DFT results

V4CoAuC2 (space group P-6m2) / r²SCAN / C 2p orbital occupancy per atom 3.3 / carbon 2p band centre (filled states only, Fermi level at zero) -4.64 eV
Cu2AuF6 (space group C2/c) / r2SCAN+U / Cu 3d orbital occupancy per atom 9.1 / band center ε_3d − E_VBM of occupied Cu states -4.19 eV / Au 5d orbital occupancy per atom 9.1 / band center ε_5d − E_VBM of occupied Au states -2.74 eV / F 2p orbital occupancy per atom 5.7 / band center ε_2p − E_VBM of occupied F states -4.49 eV
InGaTe (space group P3m1) / r2SCAN+rVV10 / Te 5s orbital occupancy per atom 1.7 / tellurium 5s band centre (filled states only, Fermi level at zero) -11.73 eV / Te 5p orbital occupancy per atom 4.2 / tellurium 5p band centre (filled states only, Fermi level at zero) -3.44 eV
AcVO4 (space group I4_1/amd) / r²SCAN / O 2p orbital occupancy per atom 4.8 / band center ε_2p − E_VBM of occupied O states -1.70 eV